DFT results

According to r2SCAN, interstitial hydrogen in amorphous indium silicon oxide (In:Si = 5:1) (q = -1, H–In = 1.69 Å, nearest O at 2.80 Å from H) (remark: a learned potential made the glass; this method's wavenumbers just missed their lab check) has a maximum harmonic vibrational wavenumber of H of 1881 cm^-1 and a net Bader charge of H of -0.25 e.
At the r2SCAN level, interstitial hydrogen in amorphous indium tantalum oxide (In:Ta = 5:1) (charge: -1, H–In bond: 1.73 Å, H–Ta bond: 1.96 Å, nearest O to H: 2.33 Å) (remark: a learned potential made the glass; this method's wavenumbers just missed their lab check) shows a maximum harmonic vibrational wavenumber of H of 1996 cm^-1 and a net Bader charge of H of -0.46 e.
According to r2SCAN, interstitial hydrogen in amorphous indium zinc oxide (In:Zn = 1:5) (q = -1, d(H–Zn) = 1.66 Å, 1.68 Å, d_min(H···O) = 2.56 Å) (remark: a learned potential made the glass; this method's wavenumbers just missed their lab check) has a maximum harmonic vibrational wavenumber of H of 1450 cm^-1.
According to r2SCAN, H interstitial in amorphous In-Ga-Mg-O (In:Ga:Mg = 1:1:1) (charge: -1, H–In bond: 1.79 Å, H–Mg bond: 2.06 Å, nearest O to H: 2.46 Å) (remark: a learned potential made the glass; this method's wavenumbers just missed their lab check) has a maximum harmonic vibrational wavenumber of H of 1591 cm^-1 and a net Bader charge of H of -0.49 e.